Simulation summary

amorphous phase of InGaZnO4 (3 K/ps quench), O atom (bonded to 2 In and 1 Ga; 2.49 Å from the defect) at an O vacancy holding two H (charge +2; as one H on metal and a hydroxyl; the missing O was bonded to 3 In and 1 Zn; nearest metals In at 2.1 Å, In at 2.1 Å, In at 2.6 Å, Zn at 2.7 Å and Ga at 3.2 Å) | LAK on r2SCAN geometries (remark: such values missed their lab check; a learned potential made the glass) | C_Q(¹⁷O) 5.23 MHz
amorphous In-Ga-Zn oxide (In:Ga:Zn = 1:1:4), O atom (bonded to 4 Zn at 1.94 to 2.02 Å), defect-free, quenched sample 2 | LAK on r2SCAN geometries (remark: such values missed their lab check; a learned potential made the glass) | C_Q(¹⁷O) 2.62 MHz
amorphous InGaO_x (In/Ga = 1/1), O atom (bonded to 3 In and 1 Ga; 2.59 Å from the defect) at an O vacancy holding two H (charge +2; as one H on metal and a hydroxyl; the missing O was bonded to 2 In and 1 Ga; nearest metals Ga at 1.9 Å, In at 2.3 Å, In at 2.3 Å, Ga at 3.6 Å and In at 3.7 Å) | LAK on r2SCAN geometries (remark: such values missed their lab check; a learned potential made the glass) | C_Q(¹⁷O) -1.91 MHz
amorphous In-Ga oxide (In:Ga = 1:5), O atom (bonded to 1 In and 3 Ga; 2.65 Å from the defect) at an O vacancy holding one H (charge +1; as H on metal; the missing O was bonded to 3 Ga; nearest metals Ga at 1.9 Å, Ga at 2.1 Å, Ga at 2.3 Å, In at 3.0 Å and Ga at 3.4 Å) | LAK on r2SCAN geometries (remark: such values missed their lab check; a learned potential made the glass; the sign means little, as η is near 1) | C_Q(¹⁷O) 0.96 MHz
amorphous oxide with a metal composition of In:Ga:Zn = 1:3:2, O atom (bonded to 1 In and 3 Zn; 3.96 Å from the defect) at an O vacancy (charge +2; the missing O was bonded to 1 In and 3 Ga; nearest metals Ga at 2.2 Å, In at 2.3 Å, Ga at 2.5 Å, Ga at 2.6 Å and Ga at 3.0 Å) | HSE06 on r2SCAN geometries (remark: such values missed their lab check; a learned potential made the glass) | C_Q(¹⁷O) 1.61 MHz
amorphous In-Ga-Zn oxide (In:Ga:Zn = 4:2:3), O atom (bonded to 1 In and 2 Ga; 3.89 Å from the defect) at interstitial H (charge +1; as a hydroxyl; nearest metals Zn at 2.5 Å, Zn at 2.5 Å, In at 2.5 Å, Ga at 2.8 Å and Ga at 2.8 Å) | DFT (r2SCAN) (remark: such values missed their lab check; a learned potential made the glass) | C_Q(¹⁷O) 4.53 MHz | η (EFG) 0.32
amorphous GaZnO_x (Ga/Zn = 1/5), O atom (bonded to 1 Ga and 3 Zn at 1.87 to 2.08 Å), melt-quench model no. 1, without defects | HSE06 on r2SCAN geometries (remark: such values missed their lab check; a learned potential made the glass) | C_Q(¹⁷O) -3.18 MHz
amorphous In-Ga-Zn oxide (In:Ga:Zn = 5:1:3), O atom (bonded to 4 In at 2.10 to 2.36 Å), defect-free, quenched sample 3 | LAK on r2SCAN geometries (remark: such values missed their lab check; a learned potential made the glass) | C_Q(¹⁷O) 2.63 MHz
In2O3 in the amorphous state, O atom (bonded to 4 In; 2.60 Å from the defect) at an O vacancy holding two H (charge 0; as two H on metals; the missing O was bonded to 4 In; nearest metals In at 1.8 Å, In at 2.4 Å, In at 2.5 Å, In at 3.1 Å and In at 3.7 Å) | HSE06 on r2SCAN geometries (remark: such values missed their lab check; a learned potential made the glass) | C_Q(¹⁷O) -2.07 MHz
amorphous Ga-Zn oxide (Ga:Zn = 5:1), O atom (bonded to 2 Ga and 1 Zn; 3.10 Å from the defect) at an O vacancy (charge +2; the missing O was bonded to 1 Ga and 2 Zn; nearest metals Ga at 2.3 Å, Zn at 2.9 Å, Ga at 2.9 Å, Zn at 2.9 Å and Ga at 3.3 Å) | LAK on r2SCAN geometries (remark: such values missed their lab check; a learned potential made the glass) | C_Q(¹⁷O) 6.30 MHz
amorphous oxide with a metal composition of In:Ga:Zn = 2:2:1, O atom (bonded to 3 In; 2.36 Å from the defect) at interstitial H (charge -1; as a hydroxyl; nearest metals In at 2.6 Å, In at 2.6 Å, In at 2.8 Å, Zn at 3.1 Å and In at 3.2 Å) | LAK on r2SCAN geometries (remark: such values missed their lab check; a learned potential made the glass; metals trap two of the electrons, and in HSE06 such forms are almost never as stable as charge +1; includes a lasting rearrangement of the glass) | C_Q(¹⁷O) 4.29 MHz
amorphous In-Zn oxide (In:Zn = 5:1), O atom (bonded to 4 In; 3.26 Å from the defect) at interstitial H (charge -1; as a hydroxyl; nearest metals Zn at 2.4 Å, Zn at 2.5 Å, In at 2.7 Å, In at 2.7 Å and In at 3.5 Å) | HSE06 on r2SCAN geometries (remark: such values missed their lab check; a learned potential made the glass; it may ionize in a larger cell; metals trap two of the electrons, and in HSE06 such forms are almost never as stable as charge +1; includes a lasting rearrangement of the glass) | C_Q(¹⁷O) -3.06 MHz
amorphous In-Zn oxide (In:Zn = 1:3), O atom (bonded to 1 In and 3 Zn; 3.58 Å from the defect) at an O vacancy holding one H (charge -1; as H on metal; the missing O was bonded to 3 In and 1 Zn; nearest metals In at 1.7 Å, Zn at 2.0 Å, Zn at 2.2 Å, Zn at 2.7 Å and Zn at 3.0 Å) | HSE06 on r2SCAN geometries (remark: such values missed their lab check; a learned potential made the glass; it may ionize in a larger cell; metals trap two of the electrons, and in HSE06 such forms are almost never as stable as charge +1; the sign means little, as η is near 1) | C_Q(¹⁷O) 4.42 MHz
amorphous GaZnO_x (Ga/Zn = 1/1), O atom (bonded to 2 Ga and 1 Zn; 3.01 Å from the defect) at interstitial H (charge -1; as H on metal; nearest metals Zn at 1.7 Å, Zn at 1.8 Å, Ga at 2.5 Å, Zn at 3.1 Å and Ga at 3.3 Å) | HSE06 on r2SCAN geometries (remark: such values missed their lab check; a learned potential made the glass; usually not the lowest form at this charge) | C_Q(¹⁷O) 6.00 MHz
amorphous oxide with a metal composition of In:Ga:Zn = 1:2:1, O atom (bonded to 1 In, 1 Ga and 1 Zn; 2.98 Å from the defect) at an O vacancy (charge 0; the missing O was bonded to 1 In, 2 Ga and 1 Zn; nearest metals Ga at 1.6 Å, In at 1.7 Å, Ga at 2.1 Å, Zn at 2.5 Å and Zn at 3.6 Å) | DFT (r2SCAN) (remark: such values missed their lab check; a learned potential made the glass) | C_Q(¹⁷O) 5.05 MHz | η (EFG) 0.30
amorphous oxide with a metal composition of In:Ga:Zn = 2:1:1, O atom (bonded to 2 In and 1 Ga; 2.56 Å from the defect) at interstitial H (charge +1; as a hydroxyl; nearest metals In at 2.7 Å, In at 2.7 Å, In at 2.8 Å, In at 3.2 Å and Ga at 3.4 Å) | LAK on r2SCAN geometries (remark: such values missed their lab check; a learned potential made the glass) | C_Q(¹⁷O) 4.58 MHz
amorphous oxide with a metal composition of In:Ga:Zn = 3:1:2, O atom (bonded to 2 In and 1 Zn; 2.80 Å from the defect) at interstitial H (charge -1; as a hydroxyl; nearest metals In at 2.4 Å, In at 2.5 Å, Ga at 2.6 Å, Zn at 2.7 Å and Zn at 2.8 Å) | DFT (r2SCAN) (remark: such values missed their lab check; a learned potential made the glass; metals trap two of the electrons, and in HSE06 such forms are almost never as stable as charge +1) | C_Q(¹⁷O) 5.51 MHz | η (EFG) 0.41
amorphous oxide with a metal composition of In:Ga:Zn = 4:1:1, O atom (bonded to 3 In; 2.20 Å from the defect) at an O vacancy holding one H (charge +1; as H on metal; the missing O was bonded to 4 In; nearest metals In at 2.0 Å, In at 2.1 Å, In at 2.2 Å, In at 2.8 Å and In at 3.7 Å) | DFT (r2SCAN) (remark: such values missed their lab check; a learned potential made the glass) | C_Q(¹⁷O) 5.34 MHz | η (EFG) 0.46
amorphous InGaO_x (In/Ga = 1/2), O atom (bonded to 1 In and 2 Ga; to 1 In and 3 Ga without the defect; 3.40 Å from the defect) at interstitial H (charge -1; as a hydroxyl; nearest metals Ga at 2.3 Å, Ga at 2.6 Å, Ga at 2.7 Å, In at 2.8 Å and Ga at 3.1 Å) | HSE06 on r2SCAN geometries (remark: such values missed their lab check; a learned potential made the glass; metals trap two of the electrons, and in HSE06 such forms are almost never as stable as charge +1; includes a lasting rearrangement of the glass) | C_Q(¹⁷O) 5.04 MHz
amorphous oxide with a metal composition of In:Ga:Zn = 10:1:1, O atom (bonded to 4 In at 2.14 to 2.34 Å), melt-quench model no. 1, without defects | LAK on r2SCAN geometries (remark: such values missed their lab check; a learned potential made the glass) | C_Q(¹⁷O) 1.04 MHz
amorphous In-Ga-Zn oxide (In:Ga:Zn = 3:1:1), O atom (bonded to 1 In and 2 Ga at 1.86 to 2.28 Å), defect-free, quenched sample 1 | DFT (r2SCAN) (remark: such values missed their lab check; a learned potential made the glass) | C_Q(¹⁷O) 5.23 MHz | η (EFG) 0.26
amorphous oxide with a metal composition of In:Ga:Zn = 1:1:2, O atom (neighbours Ga at 1.86 Å (which has 4 O), Zn at 1.91 Å (4 O), In at 2.13 Å (3 O); 3.41 Å from the defect) at an O vacancy (charge 0; the missing O was bonded to 1 In, 1 Ga and 2 Zn; nearest metals In at 1.5 Å, Zn at 2.2 Å, Zn at 2.3 Å, Ga at 2.7 Å and Zn at 3.5 Å) | LAK on r2SCAN geometries (remark: such values missed their lab check; a learned potential made the glass) | C_Q(¹⁷O) 3.79 MHz | η (EFG) 0.52